DFT results

Formula; Space group; Case; Theory; Remark; Result
CaCdBr2; R-3m; -; PET-OMat-S (machine-learned potential); doubtful: it relaxed to a cell whose proportions differ from the given one's by over 8%; lowest Γ-point phonon frequency excluding acoustic modes (imaginary reported as negative) 13.76 cm^-1
TlGaSSe; C2/m; -; rVV10; -; lowest Γ-point phonon frequency excluding acoustic modes (imaginary reported as negative) 30.24 cm^-1
Ga2AlN3; I-4m2; at 10 GPa; DFT-PBEsol; -; "lowest Γ-point phonon frequency excluding acoustic modes (imaginary reported as negative) 175.4 cm^-1; average lattice thermal conductivity at 300 K 149.0 W m⁻¹ K⁻¹; phonon thermal conductivity perpendicular to the c-axis at 300 K 168.2 W m⁻¹ K⁻¹; lattice thermal conductivity (κ_xx + κ_yy + κ_zz)/3 at 300 K with one isotope per element 165.9 W m⁻¹ K⁻¹"
ordered BeMgSe1.5Te0.5; R3m; -; DFT-r2SCAN; -; lowest Γ-point phonon frequency excluding acoustic modes (imaginary reported as negative) 29.23 cm^-1
Cu2CoSiS4; Pc; -; DFT-HSE06; not the ground state; lowest Γ-point phonon frequency excluding acoustic modes (imaginary reported as negative) 68.49 cm^-1
CrRh2; Cmcm; -; DFT-PBEsol; -; lowest Γ-point phonon frequency excluding acoustic modes (imaginary reported as negative) 118.3 cm^-1
LaCu2InO4; P-3m1; (0001) biaxial strain, ε = -3%; HISS+SOC; -; lowest Γ-point phonon frequency excluding acoustic modes (imaginary reported as negative) 33.82 cm^-1
Sr3VPO8; R3m; under 2.5 GPa pressure; PBE0; -; lowest Γ-point phonon frequency excluding acoustic modes (imaginary reported as negative) -63.80 cm^-1